Simulation summary

| Crystal | Space group | System | Functional | Result |
|---|---|---|---|---|
| Na2ZnSiSe4 | I-42m, no. 121 | - | PET-MAD-S 1.6 (machine-learned potential) | isotropic shear modulus μ (Hill approximation) 6.08 GPa; Young's modulus (Voigt–Reuss–Hill average) 17.28 GPa; stiffness matrix element C11 46.40 GPa; stiffness matrix element C12 37.48 GPa; stiffness matrix element C13 24.17 GPa; stiffness matrix element C33 65.52 GPa |
| ScNb4Fe5 | P4/mmm | - | MACE-MPA-0 (machine-learned potential) | isotropic shear modulus μ (Hill approximation) 63.60 GPa; Young's modulus (Voigt–Reuss–Hill average) 168.1 GPa; stiffness matrix element C11 250.8 GPa; stiffness matrix element C12 121.8 GPa; stiffness matrix element C13 112.1 GPa; stiffness matrix element C33 224.7 GPa |
| Mn5Ni | P-62m, no. 189 | - | PET-OMat-S (machine-learned potential) | isotropic shear modulus μ (Hill approximation) 97.58 GPa; Young's modulus (Voigt–Reuss–Hill average) 244.0 GPa; stiffness matrix element C11 314.1 GPa; stiffness matrix element C12 112.1 GPa; stiffness matrix element C13 71.97 GPa; stiffness matrix element C33 327.6 GPa |
| CoTeBr | P21/m | on the lattice of CoTeI | vdW-DF2 | isotropic shear modulus μ (Hill approximation) 10.84 GPa; Young's modulus (Voigt–Reuss–Hill average) 26.65 GPa; Poisson's ratio (Hill) 0.229 |
| Co4Ni3Pd | P2/m, no. 10 | - | MACE-MPA-0 (machine-learned potential) | isotropic shear modulus μ (Hill approximation) 106.4 GPa; Young's modulus (Voigt–Reuss–Hill average) 272.5 GPa; Poisson's ratio (Hill) 0.281; speed of sound (longitudinal, polycrystalline) 6.138 km s⁻¹; polycrystalline transverse sound velocity 3.390 km s⁻¹; θD from elastic constants 496.5 K |
| Cr3Fe5 | Cmmm | - | PET-OMat-S (machine-learned potential) | isotropic shear modulus μ (Hill approximation) 85.82 GPa; Young's modulus (Voigt–Reuss–Hill average) 206.3 GPa; Poisson's ratio (Hill) 0.202; speed of sound (longitudinal, polycrystalline) 5.276 km s⁻¹; polycrystalline transverse sound velocity 3.225 km s⁻¹; θD from elastic constants 477.5 K |
| Ti2AuAl | I4/mmm | - | MACE-MPA-0 (machine-learned potential) | isotropic shear modulus μ (Hill approximation) 52.48 GPa; Young's modulus (Voigt–Reuss–Hill average) 139.9 GPa; stiffness matrix element C11 158.2 GPa; stiffness matrix element C12 117.9 GPa; stiffness matrix element C13 124.9 GPa; stiffness matrix element C33 232.0 GPa |
| MgLi2SnS4 | P-42m, no. 111 | - | PET-OMAD-S (machine-learned potential) | isotropic shear modulus μ (Hill approximation) 17.66 GPa; Young's modulus (Voigt–Reuss–Hill average) 46.16 GPa; stiffness matrix element C11 56.90 GPa; stiffness matrix element C12 37.49 GPa; stiffness matrix element C13 30.08 GPa; stiffness matrix element C33 51.39 GPa |
| Ni4RhAl5 | P4/mmm, no. 123 | - | PET-OMat-S (machine-learned potential) | isotropic shear modulus μ (Hill approximation) 77.51 GPa; Young's modulus (Voigt–Reuss–Hill average) 200.8 GPa; stiffness matrix element C11 224.9 GPa; stiffness matrix element C12 128.8 GPa; stiffness matrix element C13 138.0 GPa; stiffness matrix element C33 213.1 GPa |
| FeCo10Ni | Pmm2 | - | PET-OMat-S (machine-learned potential) | isotropic shear modulus μ (Hill approximation) 89.23 GPa; Young's modulus (Voigt–Reuss–Hill average) 210.1 GPa; Poisson's ratio (Hill) 0.177; speed of sound (longitudinal, polycrystalline) 5.030 km s⁻¹; polycrystalline transverse sound velocity 3.150 km s⁻¹; θD from elastic constants 466.9 K |
| LaRuMnSi2 | I-4m2 | - | PET-OMat-S (machine-learned potential) | isotropic shear modulus μ (Hill approximation) 69.49 GPa; Young's modulus (Voigt–Reuss–Hill average) 173.4 GPa; stiffness matrix element C11 205.7 GPa; stiffness matrix element C12 80.79 GPa; stiffness matrix element C13 80.49 GPa; stiffness matrix element C33 149.6 GPa |
| ZnBr3 | C2, no. 5 | - | PET-OMat-S (machine-learned potential) | isotropic shear modulus μ (Hill approximation) 3.03 GPa; Young's modulus (Voigt–Reuss–Hill average) 7.09 GPa; Poisson's ratio (Hill) 0.170; speed of sound (longitudinal, polycrystalline) 1.514 km s⁻¹; polycrystalline transverse sound velocity 0.954 km s⁻¹; θD from elastic constants 92.94 K |